Simulation summary

formula, case, functional, remark, result
Ru2/Ru(0001), "lowest-energy geometry found, no chemical reaction with the support", PBEsol, the same calculation in r2SCAN+rVV10 missed its lab check, Eb = [n E_adatom/slab − E_cluster/slab − (n − 1) E_slab]/n 0.17 eV; dissociation energy for loss of one atom as an isolated adatom 0.34 eV; energy per atom above the bulk-metal reference 1.36 eV; binding energy per atom relative to free atoms (positive = bound) 6.41 eV
Ag_3 cluster on monolayer MoS2, "lowest-energy geometry found, no chemical reaction with the support", rev-vdW-DF2, the same calculation in r2SCAN+rVV10 missed its lab check, Eb = [n E_adatom/slab − E_cluster/slab − (n − 1) E_slab]/n 0.69 eV; dissociation energy for loss of one atom as an isolated adatom 1.02 eV; energy per atom above the bulk-metal reference 1.37 eV; binding energy per atom relative to free atoms (positive = bound) 1.40 eV
tantalum cluster (n = 4) on a bare TiN(111) substrate with an titanium-terminated surface, "lowest-energy geometry found, no chemical reaction with the support", r²SCAN+rVV10, this method missed its lab check; the program warned about an electronic state; the slab's magnetism may be an artefact, Eb = [n E_adatom/slab − E_cluster/slab − (n − 1) E_slab]/n 0.89 eV; dissociation energy for loss of one atom as an isolated adatom 1.31 eV
Pd6 cluster on Cu(100), "lowest-energy geometry found, no chemical reaction with the support", r²SCAN+rVV10, "this method missed its lab check; a larger cell may hold a lower, longer shape", Eb = [n E_adatom/slab − E_cluster/slab − (n − 1) E_slab]/n 0.31 eV; binding energy per atom relative to free atoms (positive = bound) 4.29 eV; energy to split into supported clusters of 4 and 2 atoms 0.65 eV; energy to split into supported clusters of 3 and 3 atoms 0.70 eV
"Co_5/α-cristobalite SiO2(101), F coverage 4.9 per nm²", "lowest-energy geometry found, no chemical reaction with the support", r²SCAN+rVV10, this method missed its lab check; rests on an intact structure that is metastable against reacting with the surface, Eb = [n E_adatom/slab − E_cluster/slab − (n − 1) E_slab]/n 2.10 eV; dissociation energy for loss of one atom as an isolated adatom 3.06 eV; binding energy per atom relative to free atoms (positive = bound) 2.38 eV; energy to split into supported clusters of 3 and 2 atoms 3.55 eV
a 4-atom Sb cluster on Ta(110), "lowest form found, unreacted with the surface", PBEsol, the same calculation in r2SCAN+rVV10 missed its lab check; a much lower form may have been missed, Eb = [n E_adatom/slab − E_cluster/slab − (n − 1) E_slab]/n 0.03 eV; dissociation energy for loss of one atom as an isolated adatom 0.01 eV; binding energy per atom relative to free atoms (positive = bound) 4.84 eV; energy to split into supported clusters of 2 and 2 atoms 0.03 eV
cluster of 4 Pd atoms on the clean Ta termination of θ-TaN(0001), "lowest-energy geometry found, no chemical reaction with the support", RPBE, "the same calculation in r2SCAN+rVV10 missed its lab check; a larger cell may hold a lower, longer shape", Eb = [n E_adatom/slab − E_cluster/slab − (n − 1) E_slab]/n -0.04 eV; dissociation energy for loss of one atom as an isolated adatom -0.05 eV; binding energy per atom relative to free atoms (positive = bound) 4.30 eV; energy to split into supported clusters of 2 and 2 atoms 0.04 eV
cluster of 2 Zn atoms on Si(111) terminated by a single H on each top Si atom, "lowest-energy geometry found, no chemical reaction with the support", rev-vdW-DF2, the same calculation in r2SCAN+rVV10 missed its lab check, Eb = [n E_adatom/slab − E_cluster/slab − (n − 1) E_slab]/n 0.03 eV; dissociation energy for loss of one atom as an isolated adatom 0.06 eV; energy per atom above the bulk-metal reference 0.97 eV; binding energy per atom relative to free atoms (positive = bound) 0.13 eV
"a 2-atom Mo cluster on fluorinated α-Al2O3(0001), with 15.3 bridging F per nm²", "lowest form found, unreacted with the surface", PBEsol, the same calculation in r2SCAN+rVV10 missed its lab check, Eb = [n E_adatom/slab − E_cluster/slab − (n − 1) E_slab]/n 2.33 eV; dissociation energy for loss of one atom as an isolated adatom 4.65 eV; energy per atom above the bulk-metal reference 4.78 eV; binding energy per atom relative to free atoms (positive = bound) 2.33 eV
Ag_4 cluster on monolayer WS2, "lowest-energy geometry found, no chemical reaction with the support", HSE06+D3(BJ)//r²SCAN+rVV10, the same calculation in r2SCAN+rVV10 missed its lab check, Eb = [n E_adatom/slab − E_cluster/slab − (n − 1) E_slab]/n 0.87 eV; binding energy per atom relative to free atoms (positive = bound) 1.58 eV; energy to split into supported clusters of 2 and 2 atoms 1.19 eV
Rh_2 on monolayer h-BN, "lowest-energy geometry found, no chemical reaction with the support", HSE06+D3(BJ)//r²SCAN+rVV10, the same calculation in r2SCAN+rVV10 missed its lab check, Eb = [n E_adatom/slab − E_cluster/slab − (n − 1) E_slab]/n 0.61 eV; dissociation energy for loss of one atom as an isolated adatom 1.22 eV; binding energy per atom relative to free atoms (positive = bound) 1.50 eV
a 3-atom Ag cluster on monolayer WSe2, "lowest form found, unreacted with the surface", rev-vdW-DF2, the same calculation in r2SCAN+rVV10 missed its lab check; a cluster changed between flat and heaped in this method, Eb = [n E_adatom/slab − E_cluster/slab − (n − 1) E_slab]/n 0.72 eV; dissociation energy for loss of one atom as an isolated adatom 0.93 eV; energy per atom above the bulk-metal reference 1.46 eV; binding energy per atom relative to free atoms (positive = bound) 1.30 eV
"6-atom Ru cluster on the bare (001) surface of tetragonal, β-Mo2N-type W2N", "lowest-energy geometry found, no chemical reaction with the support", RPBE, "the same calculation in r2SCAN+rVV10 missed its lab check; a larger cell may hold a lower, longer shape; rests on an intact structure that is metastable against reacting with the surface; the surface is metastable, as it has a lower form", Eb = [n E_adatom/slab − E_cluster/slab − (n − 1) E_slab]/n 0.05 eV; dissociation energy for loss of one atom as an isolated adatom -0.21 eV; energy per atom above the bulk-metal reference 0.82 eV; binding energy per atom relative to free atoms (positive = bound) 5.16 eV; energy to split into supported clusters of 4 and 2 atoms 0.76 eV; energy to split into supported clusters of 3 and 3 atoms 0.99 eV
a 4-atom Bi cluster on Ti(0001), "lowest form found, unreacted with the surface", PBEsol, the same calculation in r2SCAN+rVV10 missed its lab check; the program warned about an electronic state; the slab's magnetism may be an artefact, Eb = [n E_adatom/slab − E_cluster/slab − (n − 1) E_slab]/n 0.05 eV; dissociation energy for loss of one atom as an isolated adatom -0.04 eV; binding energy per atom relative to free atoms (positive = bound) 4.53 eV; energy to split into supported clusters of 2 and 2 atoms 0.01 eV
a 6-atom Mn cluster on bare AlN(10-10), "lowest form found, unreacted with the surface", PBEsol, "the same calculation in r2SCAN+rVV10 missed its lab check; a larger cell may hold a lower, longer shape", Eb = [n E_adatom/slab − E_cluster/slab − (n − 1) E_slab]/n 0.71 eV; dissociation energy for loss of one atom as an isolated adatom 0.45 eV; binding energy per atom relative to free atoms (positive = bound) 3.06 eV; energy to split into supported clusters of 4 and 2 atoms 0.96 eV; energy to split into supported clusters of 3 and 3 atoms 1.38 eV